Calculated properties

SrLi$_{2}$GeS$_{2}$Se$_{2}$ (space group #5), -2% isotropic strain within the (001) plane | MS0 | total energy per atom referenced to zero strain: 5.456 meV atom⁻¹ | mean biaxial stress (tension positive): -1.690 GPa
RuAl$_{2}$ (space group #70), uniaxial strain ε = +1.5% along [010] | PBEsol | total energy per atom referenced to zero strain: 2.764 meV atom⁻¹ | uniaxial tensile stress (negative in compression): 4.340 GPa
ScPt$_{2}$Zn (space group #139), -2.25% [100] uniaxial strain, lateral dimensions fixed | MACE-MPA-0 (machine-learned potential) | total energy per atom referenced to zero strain: 5.775 meV atom⁻¹ | uniaxial tensile stress (negative in compression): -5.263 GPa
CsRbTeF$_{6}$ (space group #143), +0.5% isotropic strain within the (0001) plane | PBEsol | total energy per atom referenced to zero strain: 0.108 meV atom⁻¹ | mean biaxial stress (tension positive): 0.184 GPa
InGa3P3Sb (space group R3m), +1% biaxial strain in the (0001) plane, other dimensions held | r2SCAN | total energy per atom referenced to zero strain: 2.461 meV atom⁻¹ | mean biaxial stress (tension positive): 1.630 GPa
YSc$_{3}$In$_{2}$N$_{6}$ (space group #156), +1.5% isotropic strain within the (10$\bar{1}$0) plane | PBEsol | total energy per atom referenced to zero strain: 6.748 meV atom⁻¹ | mean biaxial stress (tension positive): 5.784 GPa
SrZnO$_{2}$ (strontium zincate) (space group #166), +1.2% isotropic strain within the (0001) plane | PBEsol+D3(BJ) | total energy per atom referenced to zero strain: 1.330 meV atom⁻¹ | mean biaxial stress (tension positive): 1.107 GPa
B-type scandium sesquioxide, uniaxial strain ε = -0.75% along [001] | rigid-ion Morse (force field) | total energy per atom referenced to zero strain: 0.656 meV atom⁻¹ | uniaxial tensile stress (negative in compression): -2.424 GPa